Simulation summary

A-type lanthanum(III) oxide, Si at the La position neighboring Sr at the La position (SiLa–SrLa), charge +1, spin 1/2, about C1 symmetry, nucleus: La with 7 O at 2.35 to 2.70 Å, 2.7 Å from the atom with the most spin | PBEsol on HSE06 geometries (remark: a lower, rearranged state exists; the isotropic part lacks core polarization) | ¹³⁹La isotropic hyperfine coupling constant: -11.1 MHz | axial component T of the ¹³⁹La A-tensor (A∥ = a_iso + 2T): -1.70 MHz